At the r²SCAN level, CsS$_4$SnY$_4$ (#166) shows a surface energy of the lowest termination of the easiest face of 0.37 J/m² and a work function of the lowest termination of the easiest face of 1.92 eV.